When the reaction Zr* + 4 F* + 4 SiCl4(g) → Zr vacancy + ZrCl4(g) + 4 SiFCl3(g) at a top Zr atom (originally bonded to 6 F) on ZrF4 in the amorphous phase (1.39 nm² surface cell) is calculated with rev-vdW-DF2//r2SCAN+rVV10 (remark: r2SCAN+rVV10 missed its lab check on which materials etch; one site of one small amorphous model), the energy change of the overall reaction per etched atom is 1.36 eV.
We ran r2SCAN+rVV10 on the etch reaction Co(s) + 2 HCl(g) + 2 NH3(g) → CoCl2(NH3)2(g) + H2(g) of bulk Co (space group P63/mmc) (remark: another spin state is close in energy) and found that its energy change of the overall reaction per etched atom is -1.44 eV.
We ran HSE06-D3(BJ)//r2SCAN+rVV10 on the reaction Ga* + 3 F* + 3 HI(g) → Ga vacancy + GaI3(g) + 3 HF(g) at a top Ga atom (originally bonded to 5 F) on GaF3(01-12) slab at its fivefold-coordinated site (2.01 nm² surface cell) (remark: r2SCAN+rVV10 missed its lab check on which materials etch) and found that its energy change of the overall reaction per etched atom is 2.18 eV.
When the reaction Sr* + 2 F* + CH4(g) → Sr vacancy + SrF(CH3)(g) + HF(g) at a top Sr atom (originally bonded to 7 F) on SrF2(111) surface (1.29 nm² surface cell) is calculated with rev-vdW-DF2//r2SCAN+rVV10 (remark: r2SCAN+rVV10 missed its lab check on which materials etch), the energy change of the overall reaction per etched atom is 8.92 eV.